Task: estimate the r²SCAN+rVV10 result for the band of the Si-O stretch of OH bonded to Hf and Si (one mode per cell) at the reacting site before the step O-HfCl3* + H → O-HfCl2* + HCl (earlier: HfCl4 binds at O-H and loses Cl as HCl) on low-cristobalite SiO2(101) (single-silanol coverage: 4.9 nm⁻²) (1.6 nm² per periodic cell) (remark: such values missed their lab check in r2SCAN+rVV10; less sure, as it couples to atoms that were held).
Answer: harmonic wavenumber 829 cm-1 and harmonic wavenumber with D in place of H 808 cm-1